We ran HSE06-D3(BJ)//r²SCAN+rVV10 on the reaction N-H* + Al(iBu)3 → N-Al(iBu)2* + isobutane (first ligand exchange) on β-Si3N4(0001) surface with 6.0 NH2/nm² and 6.0 NH/nm² (1.50 nm² cell) and found that its calculated gap of the thin slab with its surface states (before the step) is 4.14 eV, its highest occupied level of the slab (before the step, relative to vacuum) is -4.87 eV, its lowest unoccupied level of the slab (before the step, relative to vacuum) is -0.73 eV, its calculated gap of the thin slab with its surface states (at the transition state) is 4.39 eV, its calculated gap of the thin slab with its surface states (after the step, with any gaseous product gone) is 4.17 eV and its highest occupied level of the slab (after the step, with any gaseous product gone, relative to vacuum) is -5.03 eV. When the reaction O-Si(NCO)3* + H2O → O-Si(NCO)2(OH)* + HNCO (co-reactant's ligand exchange; following O-H* + Si(NCO)4 → O-Si(NCO)3* + HNCO; the grafted Si is bonded to one O of the surface) on low-cristobalite SiO2(101) carrying 4.9 single (Q³) SiOH groups per 100 Å² (1.63 nm² cell) is calculated with r²SCAN+rVV10, the calculated gap of the thin slab with its surface states (before the step) is 6.34 eV, the calculated gap of the thin slab with its surface states (at the transition state) is 5.85 eV and the calculated gap of the thin slab with its surface states (after the step, with any gaseous product gone) is 6.40 eV. We ran r²SCAN+rVV10 on the etch step (*Si)SiCl3 → *SiCl + SiCl2(g) (SiCl2 leaving; once the site has reacted with 2 Cl2) on Si0.5Ge0.5(100)-(2×1):Cl (one Cl per dimer atom) (at the Si that starts bonded to Cl at 2.05, Cl at 2.05, Cl at 2.06 and Si at 2.46 Å, whose 2.06 Å bond breaks, whose 2.46 Å bond breaks, 1.22 nm² cell) (remark: includes the strain of a crowded layer; its k-points omit Γ, so the gap may be too wide; may include the relief of strain in an etched pit; one random arrangement of the alloy) and found that its calculated gap of the thin slab with its surface states (after the step, with any gaseous product gone) is 1.61 eV. When the etch step *Ga + *NH + HCl(g) + H2O(g) → *Ga-Cl + *NH-H + H2O(g) (HCl splitting its H-Cl bond over Ga and NH, with H2O as the proton's relay) on (10-10) face of GaN with one F adsorbed on each topmost Ga site and one H on each topmost N site (0.99 nm² cell) is calculated with HSE06-D3(BJ)//r²SCAN+rVV10 (remark: the product has a lower form), the calculated gap of the thin slab with its surface states (after the step, with any gaseous product gone) is 3.86 eV, the highest occupied level of the slab (after the step, with any gaseous product gone, relative to vacuum) is -8.88 eV and the lowest unoccupied level of the slab (after the step, with any gaseous product gone, relative to vacuum) is -5.02 eV. We ran HSE06-D3(BJ)//r²SCAN+rVV10 on the reaction NH2* + H2O → OH* + NH3 (surface group's replacement) on amorphous Si2N2O with 1.7 NH2, 3.4 OH and 3.4 NH per nm² (1.18 nm² cell) (remark: its edge-sharing tetrahedra may be unusually reactive; one patch of a glass that a learned potential made) and found that its calculated gap of the thin slab with its surface states (after the step, with any gaseous product gone) is 5.11 eV, its highest occupied level of the slab (after the step, with any gaseous product gone, relative to vacuum) is -6.44 eV and its lowest unoccupied level of the slab (after the step, with any gaseous product gone, relative to vacuum) is -1.33 eV. We ran r²SCAN+rVV10 on the reaction O-GaMe2* + H2O → O-GaMe(OH)* + CH4 (co-reactant's ligand exchange; following O-H* + GaMe3 → O-GaMe2* + CH4; the grafted Ga is bonded to one O and one OH of the surface) on hydroxylated Al2O3(0001) of the α phase, with 15.3 bridging OH groups per nm² (1.37 nm² cell) and found that its calculated gap of the thin slab with its surface states (before the step) is 5.02 eV, its calculated gap of the thin slab with its surface states (at the transition state) is 4.79 eV and its calculated gap of the thin slab with its surface states (after the step, with any gaseous product gone) is 5.06 eV. When the etch step (*Si)3CF + H(g) → (*Si)2CHF + *Si• (H• breaking the C-Si back bond, from the C side) on 4H-SiC(000-1), with one F on each top C atom (0.98 nm² cell) is calculated with HSE06-D3(BJ)//r²SCAN+rVV10 (remark: on the hexagonally stacked one of this polytype's two terraces), the calculated gap of the thin slab with its surface states (before the step) is 2.86 eV, the highest occupied level of the slab (before the step, relative to vacuum) is -8.43 eV, the lowest unoccupied level of the slab (before the step, relative to vacuum) is -5.57 eV, the calculated gap of the thin slab with its surface states (after the step, with any gaseous product gone) is 1.51 eV, the highest occupied level of the slab (after the step, with any gaseous product gone, relative to vacuum) is -7.33 eV and the lowest unoccupied level of the slab (after the step, with any gaseous product gone, relative to vacuum) is -5.82 eV. We ran r²SCAN+rVV10 on the etch step HF(g) → F (on 1 Cu) + H (on 1 O), with the surface's Cu-Cu, Cu-Cu and Cu-Cu formed, and Cu-Cu, Cu-Cu, Cu-Cu, Cu-Cu, Cu-Cu and Cu-Cu parted (HF splitting its H-F bond, starting over Cu and O) on clean Cu2O(111) surface (1.24 nm² cell) (remark: the starting surface has a lower form; the surface is metastable, as it has a lower form) and found that its calculated gap of the thin slab with its surface states (before the step) is 0.88 eV and its calculated gap of the thin slab with its surface states (with the products adsorbed) is 0.88 eV. We ran r²SCAN+rVV10 on the reaction O-H* + Si2Cl6 → O-Si(SiCl3)Cl2* + HCl (first ligand exchange; SiCl3 = trichlorosilyl) on non-crystalline HfO2 bearing 6.7 surface OH groups per nm² (1.19 nm² cell) (remark: one patch of a glass that a learned potential made) and found that its calculated gap of the thin slab with its surface states (before the step) is 4.26 eV. When the reaction CH3* → CH2* + H* (decomposition of an adsorbed fragment; the group's H moves to a surface Si atom that is bonded to its site, and its C atom bonds to a surface Si atom that is bonded to its site) at neighbouring atoms of two dimers in one row (Si-CH3 and Si-H) on otherwise clean 2×1-reconstructed Si(001) surface (2.36 nm² cell) is calculated with HSE06-D3(BJ)//r²SCAN+rVV10 (remark: a state with two lone dangling bonds may have a lower, spin-polarized form; its k-points omit Γ, so the gap may be too wide), the calculated gap of the thin slab with its surface states (with the products adsorbed) is 0.79 eV. When the etch step (*Ge)2(*GeH)Ge• + COF2(g) → (*Ge)2(*GeH)GeF + COF(g) (the dangling bond taking F from COF2) on Ge(100)-(2×1), with one H on each dimer atom (1.28 nm² cell) is calculated with HSE06-D3(BJ)//r²SCAN+rVV10 (remark: its k-points omit Γ, so the gap may be too wide), the calculated gap of the thin slab with its surface states (before the step) is 1.08 eV, the highest occupied level of the slab (before the step, relative to vacuum) is -5.12 eV, the lowest unoccupied level of the slab (before the step, relative to vacuum) is -4.04 eV, the calculated gap of the thin slab with its surface states (at the transition state) is 1.03 eV, the calculated gap of the thin slab with its surface states (after the step, with any gaseous product gone) is 1.75 eV and the highest occupied level of the slab (after the step, with any gaseous product gone, relative to vacuum) is -5.41 eV. We ran HSE06-D3(BJ)//r²SCAN+rVV10 on the etch step Cl2(g) → Cl (on 1 Ga) + Cl (on 1 Sb) (Cl2 breaking its Cl-Cl bond) on clean GaSb(110) surface (1.58 nm² cell) (remark: its k-points omit Γ, so the gap may be too wide) and found that its calculated gap of the thin slab with its surface states (before the step) is 1.67 eV, its highest occupied level of the slab (before the step, relative to vacuum) is -5.24 eV, its lowest unoccupied level of the slab (before the step, relative to vacuum) is -3.57 eV and its calculated gap of the thin slab with its surface states (with the products adsorbed) is 1.57 eV.